DFT results

According to DFT-PBEsol, Sb substituting for Si at the (103)[010] symmetric tilt grain boundary in C11b WSi2 (one solute atom per 1.00 nm²) (remark: not checked against measurements) has an E_seg at the most stable segregation site, relative to a substitutional site in bulk WSi2 (negative if bound) of -0.48 eV.